Simulation summary

the intermediate in the aqueous cleavage of the Al-N bond of Al(OH)F(H2O)-NHAl(OH)2(H2O) (a cluster model of AlN) by HF with H3O⁺, 3 further explicit waters, etchant at 1 mol/L, its parts already together, a path on which the metal first binds the new group; at this point: with the bond whole and a new group other than water on the metal
functional: ωB97M-V/SMD//B3LYP-D4
Al-N Wiberg bond order (bond to the leaving group): 0.40
intrinsic atomic orbital charge on the central Al: 1.52 e
intrinsic atomic orbital charge on the leaving N: -1.04 e

TS1 structure for attack of H₂SO₄ on Al(OH)₂(H₂O)-NHAl(OH)₂(H₂O) (a molecular model of AlN) leading to Al–N cleavage in water, 3 further explicit waters, etchant at 1 mol/L, its parts already together, a path on which the metal first binds the new group; at this point: Al-O forms
functional: ωB97M-V/SMD//B3LYP-D4
Al-N Wiberg bond order (bond to the leaving group): 0.49
intrinsic atomic orbital charge on the central Al: 1.51 e
intrinsic atomic orbital charge on the leaving N: -1.04 e
Al-O Wiberg bond order (forming bond): 0.15